Task: estimate the r²SCAN+rVV10 result for Ba2SrSb2 (P-3m1, trigonal).
Answer: electron effective mass in the ab plane 0.40 m₀ and m_e* along c 0.41 m₀

Task: estimate the DFT (r2SCAN) result for Hf5Mn4Ga (P4/mmm).
Answer: largest sphere-integrated spin magnetic moment 3.06 μB

Task: estimate the DFT (r2SCAN) result for Heusler DyCu2In.
Answer: formation energy -0.39 eV atom⁻¹

Q: What does DFT (r2SCAN) give for La4Ni2Ru (I-42d, tetragonal)?
A: The electronic density of states at the Fermi level N(E_F) is 0.30 per eV per atom.

Task: estimate the DFT (r2SCAN) result for BaRhP (P213, cubic).
Answer: interband part of Im ε(ω) at a photon energy of 3 eV 11 and interband part of Im ε(ω) at a photon energy of 5 eV 5.4

Task: estimate the r²SCAN+rVV10 result for RbK3Np2Se6 (C2/m, monoclinic).
Answer: distance between the nearest neptunium and selenium atoms 2.68 Å, distance between the nearest potassium and selenium atoms 3.13 Å and distance between the nearest rubidium and selenium atoms 3.28 Å

Task: estimate the DFT (r2SCAN) result for YMg2Cu9 (P63/mmc, hexagonal).
Answer: rigidity modulus 46.4 GPa, elastic modulus (E) 123 GPa, Poisson's ratio ν 0.32, crystal density 6.89 g/cc, bulk modulus (K) 113 GPa and universal anisotropy 0.05

Q: What does DFT (r2SCAN) give for TlCrRuO6 (P312, trigonal)?
A: The distance between the nearest chromium and oxygen atoms is 1.90 Å, the distance between the nearest ruthenium and oxygen atoms is 1.94 Å and the distance between the nearest thallium and oxygen atoms is 2.28 Å.

Q: What does r²SCAN+rVV10 give for C20H24As2Cl2O4S4 (P-1, triclinic)?
A: The formation energy is -0.20 eV atom⁻¹.

Task: estimate the DFT (r2SCAN) result for ZrTi5 (P-62m, hexagonal).
Answer: real part of the dielectric function at 633 nm -0.02 and dielectric loss factor ε″ at 633 nm wavelength 31

Task: estimate the r²SCAN+rVV10 result for MgInCl3 (Pnma).
Answer: m_h* (∥ a) 0.68 m₀, m_h* (∥ b) 1.4 m₀ and c-axis hole mass m_h,c 7.4 m₀

Q: What does DFT (r2SCAN) give for Ba3Sn2 (P43212, tetragonal)?
A: The V_zz(Sn) is 15.2 ×10²¹ V/m² and the Sn quadrupolar asymmetry parameter η_Q is 0.24.

Q: What does r²SCAN+rVV10 give for Te3Se (Pmmn)?
A: The tellurium 5s occupation number per atom is 1.9, the E_F-referenced center of mass of the occupied Te 5s partial DOS is -11.52 eV, the tellurium 5p occupation number per atom is 3.9, the E_F-referenced center of mass of the occupied Te 5p partial DOS is -3.42 eV, the selenium 4p occupation number per atom is 4.3 and the E_F-referenced center of mass of the occupied Se 4p partial DOS is -3.25 eV.

Q: What does DFT (r2SCAN) give for Sr3Au2Ge4 (C2/m, monoclinic)?
A: The average interband dielectric loss factor ε″ over the 800–2500 nm band is 23.

Q: What does DFT (r2SCAN) give for Ti2Ir2Au (P4/mbm, tetragonal)?
A: The average volume per atom is 15.9 Å³ per atom.

Q: What does DFT (r2SCAN) give for SmRu2CP (Cmcm, orthorhombic)?
A: The elastic constant C44 is 64.0 GPa, the elastic constant C55 is 99.8 GPa and the elastic constant C66 is 84.9 GPa.